{"formula": "monoclinic Hf2TiSe6", "sg": "No. 12", "xc": "r2SCAN+rVV10", "electron effective mass along the b axis [m_0]": 0.27, "electron effective mass at 12° from c* [m_0]": 0.98, "effective mass m_n* for electrons 12° away from the a axis [m_0]": 2.2}
{"formula": "Y2CClF", "sg": "P3m1", "xc": "r2SCAN+rVV10", "electron eff. mass (ab plane) [m_0]": 0.53, "electron effective mass along [001] [m_0]": 1.7}
{"formula": "C7H5NO4", "sg": "P-1", "xc": "r2SCAN+rVV10", "m_e* (19° from [1−11]) [m_0]": 2.2, "m_e* (10° from [110]) [m_0]": 3.9, "m_e* (19° from [10−1]) [m_0]": 8.5}
{"formula": "Tl2Pu2HfSe6", "sg": "C2/m", "xc": "r2SCAN+rVV10", "effective mass m_n* for electrons 15° away from the a axis [m_0]": 5.2, "electron effective mass along the b axis [m_0]": 5.5, "electron effective mass at 15° from c* [m_0]": 20}
{"formula": "monoclinic TlIn2NpCl6", "sg": "No. 12", "xc": "r2SCAN+rVV10", "effective mass m_n* for electrons 6° away from the a axis [m_0]": 0.84, "electron effective mass along the b axis [m_0]": 1.4, "electron effective mass at 6° from c* [m_0]": 5.6}
{"formula": "Cu2As2O7", "sg": "C2/c", "xc": "DFT (r2SCAN)", "electron effective mass along the b axis [m_0]": 1.6, "electron effective mass at 19° from c* [m_0]": 9.0}
{"formula": "triclinic C10H20O7", "sg": "No. 2", "xc": "r2SCAN+rVV10", "m_e* (6° from [1−10]) [m_0]": 0.82, "effective mass m_n* for electrons 20° away from the a axis [m_0]": 1.2, "electron effective mass along a direction 8° from [001] [m_0]": 2.9}
{"formula": "Cs2CO3", "sg": "P63/mmc", "xc": "DFT (r2SCAN)", "electron eff. mass (ab plane) [m_0]": 0.63, "electron effective mass along [001] [m_0]": 0.39}
{"formula": "trigonal Cs3Na2PuBr9", "sg": "No. 164", "xc": "r2SCAN+rVV10", "electron effective mass along [001] [m_0]": 49}
{"formula": "hexagonal Ca3Sn2S7", "sg": "No. 173", "xc": "r2SCAN+rVV10", "electron effective mass along [001] [m_0]": 1.4}
{"formula": "triclinic MgMn4O8", "sg": "No. 2", "xc": "r2SCAN+U", "m_e* (2° from [011]) [m_0]": 0.96, "m_e* (3° from [01−1]) [m_0]": 1.7, "electron effective mass m* parallel to the reciprocal axis a* [m_0]": 34}
{"formula": "monoclinic C12H7N2O7Pr", "sg": "No. 9", "xc": "r2SCAN+rVV10", "electron effective mass along the b axis [m_0]": 1.7, "electron effective mass along [001] [m_0]": 2.2}
{"formula": "tetragonal CuMg2GaS4", "sg": "No. 121", "xc": "DFT (r2SCAN)", "electron eff. mass (ab plane) [m_0]": 0.25, "electron effective mass along [001] [m_0]": 0.28}
{"formula": "monoclinic Cd2ScTaO6", "sg": "No. 14", "xc": "DFT (r2SCAN)", "effective mass m_n* for electrons 3° away from the a axis [m_0]": 0.33, "electron effective mass at 3° from c* [m_0]": 0.38, "electron effective mass along the b axis [m_0]": 0.48}
{"formula": "Na4In3AlS8", "sg": "R-3m", "xc": "DFT (r2SCAN)", "electron eff. mass (ab plane) [m_0]": 0.35, "electron effective mass along [001] [m_0]": 0.77}
{"formula": "monoclinic Rb3La2InO6", "sg": "No. 12", "xc": "DFT (r2SCAN)", "effective mass m_n* for electrons 2° away from the a axis [m_0]": 0.44, "electron effective mass along the b axis [m_0]": 0.46, "electron effective mass at 2° from c* [m_0]": 0.49}
{"formula": "Rb3Ce2NdSe6", "sg": "C2/m", "xc": "r2SCAN+rVV10", "effective mass m_n* for electrons 7° away from the a axis [m_0]": 4.9, "electron effective mass along the b axis [m_0]": 5.0, "electron effective mass at 7° from c* [m_0]": 5.5}
{"formula": "monoclinic CaAg2InCl8", "sg": "No. 10", "xc": "r2SCAN+rVV10", "electron effective mass along the b axis [m_0]": 2.0, "CB effective mass m_e* at 20° from the a* direction [m_0]": 39}
{"formula": "tetragonal Ag5(AsO4)Se", "sg": "No. 129", "xc": "DFT (r2SCAN)", "electron eff. mass (ab plane) [m_0]": 0.23, "electron effective mass along [001] [m_0]": 0.25}
{"formula": "trigonal SrYInCl6", "sg": "No. 163", "xc": "r2SCAN+rVV10", "electron eff. mass (ab plane) [m_0]": 2.4, "electron effective mass along [001] [m_0]": 1.1}
{"formula": "Sr2VF7", "sg": "P21/c", "xc": "r2SCAN+U", "electron effective mass along the b axis [m_0]": 23, "electron effective mass at 6° from c* [m_0]": 40}
{"formula": "trigonal NiHfBr6", "sg": "No. 163", "xc": "r2SCAN+U+rVV10", "electron eff. mass (ab plane) [m_0]": 27}
{"formula": "FeHfBr6", "sg": "C2/c", "xc": "r2SCAN+U+rVV10", "effective mass of electrons along the crystallographic a axis [m_0]": 3.3, "electron effective mass along the b axis [m_0]": 6.3}
{"formula": "monoclinic MgV4O8", "sg": "No. 5", "xc": "r2SCAN+U", "electron effective mass along the b axis [m_0]": 3.2, "effective mass m_n* for electrons 4° away from the a axis [m_0]": 4.1, "electron effective mass at 4° from c* [m_0]": 47}
{"formula": "orthorhombic Na3Cd2Cl7", "sg": "No. 36", "xc": "DFT (r2SCAN)", "electron effective mass along [001] [m_0]": 0.47, "electron effective mass along the b axis [m_0]": 0.51, "effective mass of electrons along the crystallographic a axis [m_0]": 0.55}
{"formula": "2-MnP4", "sg": "P-1", "xc": "DFT (r2SCAN)", "m_e* (2° from [110]) [m_0]": 0.64, "m_e* (18° from [1−1−1]) [m_0]": 1.6, "m_e* (8° from [1−11]) [m_0]": 2.7}
{"formula": "monoclinic Sr2La2Cr3MoO12", "sg": "No. 12", "xc": "r2SCAN+U", "effective mass of electrons along the crystallographic a axis [m_0]": 1.3, "electron effective mass along the b axis [m_0]": 4.1, "electron effective mass perpendicular to the ab plane [m_0]": 29}
{"formula": "monoclinic RaBeSiO4", "sg": "No. 8", "xc": "DFT (r2SCAN)", "electron effective mass along a direction 6° from [001] [m_0]": 0.42, "CB effective mass m_e* at 6° from the a* direction [m_0]": 0.45, "electron effective mass along the b axis [m_0]": 0.46}
{"formula": "monoclinic SrHfSiO5", "sg": "No. 15", "xc": "DFT (r2SCAN)", "electron effective mass at 11° from c* [m_0]": 0.73, "electron effective mass along the b axis [m_0]": 0.94, "effective mass m_n* for electrons 11° away from the a axis [m_0]": 0.99}
{"formula": "rhombohedral Na2Nb4O11", "sg": "No. 167", "xc": "DFT (r2SCAN)", "electron eff. mass (ab plane) [m_0]": 2.4, "electron effective mass along [001] [m_0]": 1.6}
{"formula": "monoclinic RbNa2Np3S8", "sg": "No. 8", "xc": "r2SCAN+rVV10", "electron effective mass along the b axis [m_0]": 2.6, "effective mass m_n* for electrons 2° away from the a axis [m_0]": 2.9, "electron effective mass at 2° from c* [m_0]": 47}
{"formula": "K14In4O13", "sg": "P21/c", "xc": "DFT (r2SCAN)", "electron effective mass along the b axis [m_0]": 0.42, "CB effective mass m_e* at 5° from the a* direction [m_0]": 0.44, "electron effective mass along a direction 5° from [001] [m_0]": 0.45}